DFT results

regular Al-O bond near the interface of orthorhombic Hf0.5Zr0.5O2(100) on amorphous Al2O3, 1.1 Å into the amorphous Al2O3 from interface 1, total charge 0, reaction: Al-O + H2 → Al-H + H-O by r²SCAN+rVV10 (remark: one path at one site in one model; an end point may not be fully relaxed; not checked against measurements) → ΔE‡ (forward) 0.72 eV, reverse reaction barrier 0.39 eV, reaction energy (negative = exothermic) 0.33 eV
Mo(CH3C(CH2)(CH3)N)((CH3)3CN)(N(CH3)2)2 adsorbed on Mo(111) by rev-vdW-DF2 → longest C-N bond length in the adsorbate 1.52 Å
Pca2_1 Hf₀.₅Zr₀.₅O₂(001) ferroelectric capacitor with RuAl(110) top and bottom electrodes in short circuit, 8 cation planes thick, ordered alloy, CsCl-type RuAl strained to fit the film, abrupt single-domain model, polarization counted from cubic fluorite, polarized from bottom to top, with one O moved from the film's outermost layer into the electrode at the bottom interface, one per 79 Å², neutral cell by r²SCAN+rVV10 (remark: not checked against measurements) → distance from the moved O to the nearest O (after relaxation) 2.64 Å, distance from the moved O to the nearest Al (after relaxation) 1.80 Å
La/F co-substituted tetragonal ZrO₂ of space group P42/nmc, with La on 12.5% of cation sites and F on 6.25% of anion sites, stress-free, one quasi-random Zr28La4O60F4 cell by DFT (r2SCAN) (remark: not checked against measurements; the tetragonal cell is distorted, and is tetragonal only on average) → pseudocubic lattice parameter, shortest axis 5.191 Å, intermediate pseudocubic lattice parameter 5.192 Å, longest cell edge in the pseudocubic setting 5.281 Å
Te-substitutional Cl in freestanding ML 2H-WTe₂ by hybrid DFT (HSE06) (remark: such sites, shapes and spins missed their lab check) → M_tot (spin only, q = -1) 0.0 Bohr magnetons, nearest-neighbor distance of the Cl atom (to W) in the -1 charge state 2.51 Å, Bader charge of the Cl atom in charge state -1 -0.62 e
SiMeCl3 adsorbed on Ir(111), with a quarter layer of O in fcc hollows (2×2), coverage 0.98 per nm², reacted: split into SiCH3Cl2 (on Ir and O) and Cl (on Ir), 1 Si-Cl bond opened by rev-vdW-DF2 (remark: not checked against measurements; other products may be lower) → energy of reactive adsorption from the gas phase, negative for exothermic adsorption -1.81 eV
hydroxylated α-Al2O3(1-102), with 4.1 terminal OH and 4.1 bridging OH per nm², reaction O-H* + HfCl4 → O-HfCl3* + HCl (first ligand exchange), 1.22 nm² cell by r²SCAN+rVV10 (remark: not checked against measurements) → E_ads before reaction (negative = bound) -3.04 eV, net reaction energy including product desorption, from separated reactants to separated products -1.90 eV, overall reaction energy at the best site found, separated reactants to separated products -2.06 eV, energy of the adsorbed products relative to the separated reactants, before desorption -2.27 eV, energy cost of desorbing the gaseous product from the surface 0.37 eV
A15 Mo₃Os (Pm3̄n, no. 223), r2SCAN structure by r²SCAN + spin-orbit coupling + Boltzmann transport with a constant relaxation time (remark: the same calculation in r2SCAN missed its lab check on Hall coefficients for a constant mean free path; the mean Hall coefficient's sign depends on the scattering that is assumed) → 295 K ordinary Hall coeff. (low field, − for electrons, + for holes) -0.260 ×10⁻¹⁰ m³/C
the reaction NbH3(Cp)* → NbH2(Cp)* + H* on Si-terminated NbSi2(10-12) by RPBE//rev-vdW-DF2 (remark: the surface itself rearranges) → barrier height from the adsorbed reactant to the transition state 0.29 eV
Si(110) terminated by one H atom per outermost Si atom, reaction Si-H* + HfCl4 → Si-HfCl3* + HCl (ligand exchange on a hydrogen-ended surface), 1.25 nm² cell by transition-state theory on rev-vdW-DF2//r²SCAN+rVV10 (remark: not checked against measurements) → log10 of the surface reaction rate constant in s⁻¹, starting from the adsorbed state, at 300 °C -4.9, log10 of the surface reaction rate constant in s⁻¹, starting from the adsorbed state, at 400 °C -2.2
gas-phase dissociative ionization e⁻ + Pd(allyl)H → PdH⁺ + allyl + 2 e⁻ by CCSD(T)//ωB97X-D3(BJ) (remark: not checked against measurements) → thermodynamic threshold energy at 0 K 10.82 eV
substitutional N at the O site in low-density amorphous InGaZnO₄ (ρ = 5.24 g/cm³), at an O site originally bonded to Zn at 2.00 Å, In at 2.04 Å, In at 2.05 Å by DFT (r2SCAN) (remark: a learned potential made the glass; not checked against measurements, and a related check on crystals missed; the RPA puts such levels lower in energy; one site in one model) → trap depth Ec − Et (+1/-1) 0.52 eV